First-principles data

1. isolated neutral Zr–Ag diatomic system, projectile: Ag, target: Zr at rest, energy: lab frame, scattering: classical, potential: repulsive part, state: lowest found: scalar-relativistic r2SCAN (remark: not checked against measurements) nuclear stopping cross section at 218 eV 519 eV Å², nuclear stopping cross section at 655 eV 1010 eV Å², nuclear stopping cross section at 2182 eV 1940 eV Å², nuclear stopping cross section at 6547 eV 3110 eV Å²
2. amorphous indium gallium zinc oxide with an atomic ratio of In:Ga:Zn = 3:1:1, In atom (neighbours O at 2.07, 2.08, 2.13, 2.15 and 2.15 Å; nearest metal In at 3.16 Å), non-defective cell, melt-quench realization 4: HSE06 ΔSCF on r2SCAN geometries (remark: not checked against measurements; a learned potential made the glass) In 3d core-level binding energy shift relative to the In average in the defect-free film 0.39 eV
3. Si₄₂C₁₀O₆₄ model of amorphous silicon oxycarbide containing 9 at.% carbon and no hydrogen, reaction Si-O + HCl → Si-Cl + H-O of one molecule with one Si-O bond, single site chosen for a low-energy transition state: bond length 1.65 Å, Si under attack with 3 O and 1 C neighbors, departing O with 2 Si neighbors and a bond angle of 92°: r2SCAN on r2SCAN+rVV10 geometries (remark: not checked against measurements; the glass is a bond-switching model) pre-reactive complex energy relative to the separated reactants (free molecule and empty glass) -0.31 eV
4. GaN(0001), with three Cl for every four top Ga atoms, etch step *GaCl2 + *N + HF(g) + HF(g) → *GaCl2-F + *N-H + HF(g) (HF splitting its H-F bond over GaCl2 and N, with a second HF as the proton's relay), 1.05 nm² cell: RPBE//r2SCAN+rVV10 (remark: not checked against measurements; a higher saddle may lie on the way; other bonds change too; the polar slab has an unscreened field; the product isn't quite the equation's; the saddle covers only a later part of the step; the saddle covers only part of the step) E_TS − E_intermediate for the reverse step 0.79 eV
5. dissociative electron capture by gaseous CF₂CFCF₂ to give CF₂CFCF + F⁻, parent molecule: pentafluoroallyl radical: B2GP-PLYP-D3(BJ)//ωB97X-D3(BJ) (remark: not checked against measurements) thermodynamic energy threshold E_thr at 0 K 0.94 eV
6. O vacancy near the amorphous HfO₂/amorphous SiO₂ interface (model 2), 1.2 Å into the amorphous SiO2 from interface 1, total charge 0, reaction: Si-Si + a free H atom → Si• + H-Si, or a bridge of H: HSE06 hybrid DFT (remark: one path at one site in one model; not checked against measurements) energy of the initial state relative to the neutral site alone and a free H atom 0.01 eV, energy of the transition state relative to the neutral site alone and a free H atom 0.13 eV, energy of the final state relative to the neutral site alone and a free H atom -0.54 eV
7. cleavage of hydrogen from surface-bound HCHO, with HCO and H both staying adsorbed, on CoSi₂(111) terminated by silicon: r2SCAN+rVV10//rev-vdW-DF2 (remark: not checked against measurements) reaction energy with each species adsorbed separately -0.14 eV
8. amorphous indium gallium zinc oxide with an atomic ratio of In:Ga:Zn = 5:1:3, Zn atom (with a share of the trapped electrons; neighbours O at 1.93, 2.13 and 2.35 Å; nearest metal In at 2.79 Å; 1.62 Å from the defect) at an O vacancy (charge 0; the missing O was bonded to 3 In and 1 Zn; nearest metals Zn at 1.6 Å, In at 2.0 Å, In at 2.2 Å, In at 2.4 Å and In at 3.6 Å): r2SCAN ΔSCF (remark: not checked against measurements; a learned potential made the glass; it may ionize in a larger cell) Zn 2p core-level binding energy shift relative to the Zn average in the defect-free film 0.15 eV
9. W at the Σ9 (221)[1-10] symmetric tilt grain boundary in fcc Cu, substituting for Cu, 5.21 solute atoms per nm²: PBEsol + Landauer transport (remark: the same calculation in r2SCAN missed its lab check on pure metals' clean boundaries; may not be converged) Δγ_GB (specific resistance change from the clean GB) 0.879 fΩ m², areal resistance 1.13 fΩ m², average reflection probability R 56.2 %, Landauer G/A 0.4995 ×10¹⁵ S/m²
10. β-Si₃N₄(0001) surface with 6.0 NH₂/nm² and 6.0 NH/nm², reaction N-H* + AlMe2(OiPr) → N-AlMe(OiPr)* + CH4 (first ligand exchange), 1.50 nm² simulation cell: r2SCAN+rVV10 zero-point energy correction to the activation energy from the adsorbed state -0.11 eV, zero-point vibrational energy (ZPVE) correction to the TS energy, relative to the separated reactants -0.08 eV, ZPE correction to the adsorption energy of the unreacted adsorbed state 0.03 eV, zero-point vibrational contribution to the energy of reaction, from isolated reactants to isolated products -0.02 eV
11. Si(100)-(2×1) with the dangling bond of each dimer atom saturated by H, band of the antisymmetric C-H stretch of CH3 bonded to C (2 modes per cell) at the reacting site after the step Si-H* + Si(nPr)Cl3 → Si-Si(nPr)Cl2* + HCl, slab model with a cell area of 1.2 nm²: r2SCAN+rVV10 (remark: the product may have lower forms) intensity-weighted harmonic frequency ΣI_iω_i/ΣI_i 3089 cm-1, anharmonic wavenumber estimated from a Morse potential 2960 cm-1, harmonic vibrational frequency upon H-to-D isotopic substitution 2288 cm-1
12. amorphous indium gallium zinc oxide with an atomic ratio of In:Ga:Zn = 2:1:1, Ga atom (bonded to 4 O; 2.73 Å from the defect) at an O vacancy holding one H (charge +1; as H on metal; the missing O was bonded to 1 In and 2 Ga; nearest metals Ga at 1.8 Å, In at 2.0 Å, Ga at 2.7 Å, Zn at 3.2 Å and In at 3.3 Å): LAK on r2SCAN geometries (remark: such values missed their lab check; a learned potential made the glass) ⁷¹Ga C_Q -21.9 MHz
13. gas-phase dissociative ionization e⁻ + SnCl4(PMe3) → SnCl3(PMe3)⁺ + Cl + 2 e⁻: B2GP-PLYP-D3(BJ)//ωB97X-D3(BJ) (remark: not checked against measurements) thermodynamic energy threshold E_thr at 0 K 9.56 eV
14. amorphous SiO₂ slab bearing 4.1 OH per square nanometer of surface, band of the torsion of OH bonded to Si (one mode per cell) at the reacting site before the step O-SiHCl2* + H2O → O-SiHCl(OH)* + HCl (earlier: SiHCl3 binds at O-H and loses Cl as HCl), slab model with a cell area of 1.5 nm²: rev-vdW-DF2 (remark: such values missed their lab check in r2SCAN+rVV10; one small patch, and a learned potential made the glass; less sure, as it couples to atoms that were held) harmonic vibrational wavenumber ν̃ 536 cm-1
15. amorphous HfO₂ surface bearing 6.7 OH groups per nm², reaction C2H5S* + H* → EtSH at a full inhibitor layer of ethanethiol (bound by EtSH + OH* → C2H5S* + H2O; 3.3 per nm²), 1.19 nm² periodic slab model: transition-state theory on ωB97M-V//r2SCAN+rVV10 (remark: r2SCAN+rVV10 missed its lab check on layers' densities and losses; one patch of a glass that a learned potential made; the reference surface relaxed to a lower form) lg(r_net / s⁻¹) per site, competing pathways excluded, T = 150 °C -9.5, lg(r_net / s⁻¹) per site, competing pathways excluded, T = 250 °C -4.3, lg(r_net / s⁻¹) per site, competing pathways excluded, T = 350 °C -0.8, lg(r_net / s⁻¹) per site, competing pathways excluded, T = 450 °C 1.7
16. Ti(C₂H₅)I₃* + H* -> TiI₃* + C₂H₆* step on the Al-terminated Al₃Ti(110) slab: harmonic transition-state theory on r2SCAN+rVV10//rev-vdW-DF2 (remark: the same calculation in rev-vdW-DF2 missed its lab check on barriers) log10 of the reverse rate constant in s⁻¹ at 300 °C, per site at unit coverages -1.3
17. aqueous equilibrium [Bi(C3H4N2)(H2O)7]³⁺ ⇌ [Bi(C3H4N2)(OH)(H2O)4]²⁺ + 2 H2O + H⁺, ligand, in any protonation state: pyrazole: ωB97M-V/SMD//B3LYP-D4 with no outer waters and a literature proton hydration energy (remark: this method missed its lab check; the method's mean absolute error on like measurements is 4.1 log units) acid dissociation constant (pKa) at 25 °C -4.2, standard molar Gibbs energy of reaction at 25 °C -24.0 kJ/mol
18. ZrO₂ (Pca2₁) doped with Si at 6.25% of the cation sublattice, unstressed, one Zr₃₀Si₂O₆₄ special quasi-random structure, single-domain, long axis labelled 1, positive 3 along the polarization relative to the fluorite parent phase: r2SCAN+rVV10 (remark: not checked against measurements) elastic tensor component C11 302 GPa, elastic tensor component C22 368 GPa, elastic tensor component C33 377 GPa, elastic tensor component C23 130 GPa, elastic tensor component C13 98 GPa, elastic tensor component C12 118 GPa
19. Ag (space group Fm3̄m), chlorine interstitial: r2SCAN meta-GGA (remark: not checked against measurements) formation energy relative to the most stable Cl site 1.97 eV
20. reaction Si3H8* → SiH3SiHSiH3* + H* on Ru/Si-terminated CsCl-type RuSi(110) precovered with 1.2 dmbd per nm², 1.7 nm² cell, dmbd: 2,3-dimethylbutadiene: optB88-vdW//rev-vdW-DF2 (remark: the same calculation in rev-vdW-DF2 missed its lab check on clean surfaces' barriers; the surface itself rearranges) saddle-point energy with respect to the gaseous reactant -2.58 eV
21. substitutional Ag at a top-layer Al site of the Al-terminated θ-CuAl₂(001) surface: r2SCAN+rVV10 on rescaled rev-vdW-DF2 geometries (remark: the same calculation in rev-vdW-DF2 missed its lab check on pure metals) substitution energy of Ag for Al relative to bulk Ag and bulk Al 0.27 eV, ΔE_seg (this site minus the equivalent site at 4.7 Å depth) -0.26 eV
22. the gas-phase reaction Al(CH3)2Cl → Al(CH3)2 + Cl: a collision-limit estimate on r2SCAN-D4//PBE0-D3(BJ) with Lindemann falloff (remark: not checked against measurements) upper-limit log10 k (k in s⁻¹) at 300 °C with 100 Pa of N₂ as bath gas -29.8
23. the gas-phase dissociative ionization e⁻ + Sc(SiH3)3 → Sc(SiH3)2 + SiH3⁺ + 2 e⁻: ωB97M-V//ωB97X-D3(BJ) (remark: not checked against measurements; unsure, as CCSD(T) disagrees) thermodynamic energy threshold E_thr at 0 K 10.12 eV
24. bare Ru(0001), reaction Ru(tmm)(CO)3 → C7H5O3Ru* + H* (by C-H scission; Ru(tmm)(CO)3 = tricarbonyl(trimethylenemethane)ruthenium) at a full inhibitor layer of ethanethiol (bound by EtSH → C2H5S* + ½ H2; 6.3 per nm²), 1.57 nm² cell, gas at 10 Pa: transition-state theory on r2SCAN+rVV10 (remark: not checked against measurements; a higher saddle may lie on the way; the inhibitors move aside, over an unknown barrier; with estimated vibrations) activation energy for reaction out of the adsorbed state from the Arrhenius equation at 250 °C 2.87 eV, log10(ν / s⁻¹) of the reaction out of the adsorbed state at 250 °C 12.5, log10 of the rate constant from the adsorbed state in s⁻¹ at 250 °C -15.2, lg(k_rev/s⁻¹), T = 250 °C 5.5, log10 of the reactive sticking probability at 250 °C -29.7
25. amorphous TiO2 with 4.1 OH per nm², reaction O-H* + HfCl4 → O-HfCl3* + HCl at a full inhibitor layer of butanethiol (bound by BuSH + OH* → C4H9S* + H2O; 2.7 per nm²), 1.46 nm² cell, gas at 10 Pa: transition-state theory on HSE06-D3(BJ)//r2SCAN+rVV10 (remark: not checked against measurements; an unconfirmed saddle; one patch of a glass that a learned potential made; with estimated vibrations) activation energy for reaction out of the adsorbed state from the Arrhenius equation at 250 °C 1.03 eV, log10 of the rate constant from the adsorbed state in s⁻¹ at 250 °C 3.2, lg(k_rev/s⁻¹), T = 250 °C 12.2, log10 of the reactive sticking probability at 250 °C 0.0
26. TS for inward diffusion of H at Si-terminated PtSi(011), axes b < a < c, 1.3 H atoms/nm², between its most stable site up to 2.37 Å deep and that 2.37 to 4.73 Å deep: rev-vdW-DF2 maximum atomic displacement d_max in the host 0.32 Å, lattice distortion energy of the host 0.51 eV
27. an isolated pair of neutral Si and P atoms, lowest electronic state found, head-on collision, by centre-of-mass energy: scalar-relativistic Hartree-Fock (remark: not checked against measurements) r_min(E = 1000 eV) 0.4067 Å, r_min(E = 3000 eV) 0.2451 Å
28. layered hexagonal (held flat) AlN with In on 33.3% of the cation sites, clamped to the wurtzite phase's (0001) plane at -3% biaxial strain, one quasi-random Al32In16N48 cell: HSE06 on r2SCAN+rVV10 geometries (remark: this method missed its lab check) calculated bandgap (counting any defect levels) 2.2 eV
29. isolated neutral K–V diatomic system, spin-polarized (unrestricted), lowest state found: scalar-relativistic r2SCAN 2M_S at R = 0.5 Å 0.00, 2M_S at R = 0.6 Å 0.00, 2M_S at R = 0.7 Å 0.00, 2M_S at R = 0.8 Å 2, 2M_S at R = 0.9 Å 2, 2M_S at R = 1 Å 4
30. BaCu₆As₂ (space group P4/mmm), geometry optimized at the r²SCAN level: r2SCAN with spin–orbit coupling ρ₀λ product along a (constant mean free path approximation) 15.0 ×10⁻¹⁶ Ω m², ρ₀λ product along c (constant mean free path approximation) 25.1 ×10⁻¹⁶ Ω m², constant-mean-free-path ρλ (harmonic mean over the three principal axes) 17.4 ×10⁻¹⁶ Ω m²
31. amorphous In-Ga-Zn oxide (In:Ga:Zn = 2:2:1), O atom (bonded to 1 In and 2 Ga; 2.68 Å from the defect) at interstitial H (charge -1; as a hydroxyl; nearest metals Zn at 2.4 Å, In at 2.7 Å, In at 2.8 Å, Ga at 2.9 Å and In at 3.1 Å): LAK on r2SCAN geometries (remark: such values missed their lab check; a learned potential made the glass; metals trap two of the electrons, and in HSE06 such forms are almost never as stable as charge +1) oxygen-17 quadrupolar coupling C_Q -4.46 MHz
32. gaseous TaOF2⁻, anion of: difluorooxotantalum: ωB97M-V//ωB97X-D3(BJ) lowest-energy spin multiplicity 1